Simulation summary

Task: estimate the PBE+D3(BJ) result for a sheet of Ga3TeSe2 in Cm (1 layer).
Answer: enthalpy of formation -0.41 eV atom⁻¹

Task: estimate the LDA result for a sheet of C2As2Te in P-3m1 (2 layers).
Answer: calculated band gap 0.00 eV